Simulation summary

crystal, case, functional, remark, lattice constant a [Å], lattice constant b [Å], lattice constant c [Å]
"vacancy-compensated Sc-doped Pca2₁ Hf0.25Zr0.75O2, Sc on 6.25% of cation sites and vacancies on 1.56% of O sites", "zero pressure, one Zr23Hf7Sc2O63 SQS", DFT-LDA, not checked against measurements, 5.195, 5.006, 5.033